DFT-PBEsol run on NbTaSi2 (space group R-3m, #166), under an applied pressure of 12 GPa finished: calculated band gap = 0.00 eV
DFT-r2SCAN run on Sn7Si5 (space group P3m1, #156) finished: calculated band gap = 0.00 eV
DFT-r2SCAN run on HgCd2Te3 (space group I-4m2, #119), -1.6% biaxial strain parallel to (001) finished: energy relative to the unstrained cell = 2.462 meV/atom, mean in-plane stress, positive in tension = -0.659 GPa
DFT-PBE run on InGa2AlO6 (space group Cm) finished: energy of formation = -2.04 eV per atom